Calculated properties

Bi₂Cu₂O₂TeS in P4mm, #99 | r2SCAN meta-GGA | electronic permittivity 13.2 | ionic permittivity 99.6 | refractive index 3.63 | birefringence 0.310 | reflectance below the gap 0.323 | electronic polarisability 27.4 Å³ per formula unit
K₂Au₂SnS₄ in P1̄, #2 | HSE06 hybrid DFT | electronic permittivity 4.49 | refractive index 2.12 | birefringence 0.196 | reflectance below the gap 0.129 | electronic polarisability 30.5 Å³ per formula unit
K3Al2As3 in P21/m | r²SCAN and r²SCAN+rVV10 | electronic permittivity 5.99 | ionic permittivity 5.27 | refractive index 2.45 | birefringence 0.377 | reflectance below the gap 0.176 | electronic polarisability 32.4 Å³ per formula unit
RuAsP in Pmn2₁, #31 | r2SCAN meta-GGA | electronic permittivity 18.7 | ionic permittivity 11.4 | refractive index 4.32 | birefringence 0.542 | reflectance below the gap 0.390 | electronic polarisability 9.61 Å³ per formula unit
Ag₂O₃ in Fdd2, #43 | HSE06 hybrid DFT | electronic permittivity 8.76 | refractive index 2.96 | birefringence 0.830 | reflectance below the gap 0.245 | electronic polarisability 10.8 Å³ per formula unit
Ba₂AlRuO₆ in Fm3̄m, #225 | r²SCAN and HSE06 | electronic permittivity 5.45 | ionic permittivity 22.8 | refractive index 2.33 | birefringence 0.000 | reflectance below the gap 0.160 | electronic polarisability 17.5 Å³ per formula unit
RbCrO₃Cl in P2₁/c, #14 | HSE06 hybrid DFT | electronic permittivity 2.62 | refractive index 1.62 | birefringence 0.031 | reflectance below the gap 0.056 | electronic polarisability 10.2 Å³ per formula unit
Ba₂Sr₂P₂O in I4/mmm, #139 | HSE06 hybrid DFT | electronic permittivity 6.51 | refractive index 2.55 | birefringence 0.138 | reflectance below the gap 0.191 | electronic polarisability 30.4 Å³ per formula unit